Calculated properties

We ran r2SCAN + spin-orbit coupling on p-type carriers in tetragonal BaSrCu₂Se₂F₂ [P4mm] and found that its highest power factor over relaxation time (300 K) is 11 ×10¹⁰ W/(m K² s), its highest power factor over relaxation time (600 K) is 25 ×10¹⁰ W/(m K² s) and its highest power factor over relaxation time (900 K) is 35 ×10¹⁰ W/(m K² s).

When orthorhombic Au₂Al [Pnma] is calculated with r²SCAN, the vibrational free energy (50 K) is 22 meV/atom, the vibrational free energy (100 K) is 15 meV/atom, the vibrational free energy (200 K) is -13 meV/atom, the vibrational free energy (298 K) is -53 meV/atom, the vibrational free energy (600 K) is -217 meV/atom and the vibrational free energy (1000 K) is -494 meV/atom.

We ran r2SCAN + spin-orbit coupling on mobile electrons in triclinic Sb₈Se₃S₉ [P1̄] and found that its Seebeck coefficient at 600 K (doping 1e+18 per cm³) is -598 μV/K, its Seebeck coefficient at 600 K (doping 1e+19 per cm³) is -400 μV/K, its Seebeck coefficient at 600 K (doping 1e+20 per cm³) is -205 μV/K and its Seebeck coefficient at 600 K (doping 1e+21 per cm³) is -37 μV/K.

When SbBO4 [I41/amd] (at 600 K) is calculated with r²SCAN, the median free path (heat carriers) is 26 nm, the median speed (heat carriers) is 4.3 km/s and the median lifetime (heat carriers) is 6.3 ps.

When monoclinic Na₂BeGeO₄ [P2₁/c] is calculated with r²SCAN, the mean on site force constant (Na) is 62 N/m, the mean on site force constant (Be) is 254 N/m, the mean on site force constant (Ge) is 615 N/m and the mean on site force constant (O) is 265 N/m.

We ran r2SCAN+rVV10 on Ca4Se3S [P2/c] and found that its rms displacement at 298 K (Ca, a) is 0.093 Å, its rms displacement at 298 K (Ca, b) is 0.093 Å, its rms displacement at 298 K (Ca, c) is 0.093 Å, its rms displacement at 298 K (Se, a) is 0.088 Å, its rms displacement at 298 K (Se, b) is 0.087 Å and its rms displacement at 298 K (Se, c) is 0.088 Å.

When Ca3BiAs [Pmmn] (at 300 K) is calculated with r2SCAN+rVV10, the frequency below which heat is carried in 100 nm grains (50%) is 78 cm-1 and the frequency below which heat is carried in 100 nm grains (90%) is 184 cm-1.

When MgZnTe2 [Pmn21] is calculated with r2SCAN+rVV10, the non-polar reference's energy above the crystal is 157 meV/atom.